Computed values

We ran HSEsol on trigonal InN3Sc2 in P-3m1 (ε_biax = +1% in the (10-10) plane) and found that its computed band gap is 1.7 eV.

As measured, unstrained La3Tl (L1_2, AuCu3 type, Pm-3m) has a band gap of 0 eV (a metal, no gap). When La3Tl in Pm-3m (-2.4% biaxial strain in the (001) plane) is calculated with DFT-PBEsol, the computed band gap is 0.0 eV.